When the band of the skeletal bend at C bonded to Co, O and three Ru (one mode per cell) at the reacting site after the step CoCp(CO)2 → Co(C5H5)(CO)* + CO* on Ru(0001) with no preadsorbed species (1.0 nm² cell) is calculated with DFT-PBEsol (remark: such values missed their lab check in r2SCAN+rVV10; the product may have lower forms), the harmonic frequency is 325 1/cm.